First-principles data

HSE06 hybrid DFT run on Sr6Ca2N4Se in R3m, rhombohedral, biaxially strained by +1.6% in the (0001) plane, cell otherwise fixed finished: theoretical energy gap = 0.77 eV
PET-MAD-S 1.6 (machine-learned potential) run on Y2CF2 in P-3m1, trigonal finished: formation energy from the elements = -2.76 eV atom⁻¹
PET-OMat-S (machine-learned potential) run on Mo3Ag in P2/m finished: formation energy from the elements = 0.37 eV atom⁻¹
HSE06 hybrid DFT run on RuNi in R-3m finished: DOS near E_F (about ±0.2 eV) = 0.699 states/eV per atom, mean carrier speed at the Fermi energy = 6.478 10⁵ m/s
r2SCAN meta-GGA run on BeCd2ZnTe4 in R3m, rhombohedral, biaxially strained by +1% in the (0001) plane (remark: without LO-TO splitting) finished: highest optical phonon frequency at Γ = 460 cm⁻¹
HISS+SOC run on TaNbSi in Fmmm (remark: without LO-TO splitting) finished: highest optical phonon frequency at Γ = 442 cm⁻¹
r²SCAN+SOC run on W3MoAl2C2 in P3m1, trigonal finished: formation energy from the elements = -0.03 eV atom⁻¹
HSE06 hybrid DFT run on NaCaSb in F-43m, cubic, same cell size and shape as NaCaAs finished: theoretical energy gap = 2.14 eV